compound, symmetry, case, theory, remark, formation energy [eV per atom]
CVMo, No. 164, "m/n superlattice, m = 2, n = 2", rev-vdW-DF2, doubtful: it includes the strain energy of another functional's geometry, -0.3
Mg2YGe2, No. 139, -, DFT-HSE06, doubtful: it includes the strain energy of another functional's geometry, -0.5
HfNiAuSi2, No. 119, -, DFT-HSE06, -, -0.5
SiGeS4, No. 164, "m/n superlattice, m = 2, n = 2", DFT (LDA), -, -0.5